At the HSE06 level, fluorine substituting for oxygen complexed with a magnesium vacancy defect in periclase (magnesium monoxide) (charge +1, spin 1, about Cs symmetry, nucleus: Mg with 6 O at 2.00 to 2.24 Å, 4.8 Å from the atom with the most spin) (remark: HSE06, which gave the structure, may spread the hole too far) shows a quadrupole coupling eQVzz/h of ²⁵Mg of 5.01 MHz, a field-gradient asymmetry η of 0.17, a net spin on the atom (in its Voronoi cell) of 0.006 electrons, a net s spin on the atom (in its PAW sphere) of -0.002 electrons, a net p spin on the atom (in its PAW sphere) of 0.001 electrons and a net d spin on the atom (in its PAW sphere) of 0.002 electrons.